With LAK on r2SCAN geometries, we obtain for an In atom (bonded to 6 O; 2.61 Å from the defect) at an O vacancy holding two H (charge +2; as one H on metal and a hydroxyl; the missing O was bonded to 2 Ga and 1 Zn; nearest metals Ga at 2.0 Å, Zn at 2.1 Å, Ga at 2.5 Å, Ga at 3.1 Å and In at 3.4 Å) in amorphous InGaZnO$_{4}$ (a-InGaZnO$_{4}$) (remark: such values missed their lab check, which had only other elements; a learned potential made the glass) a quadrupole coupling constant C_Q of ¹¹⁵In of -131 MHz.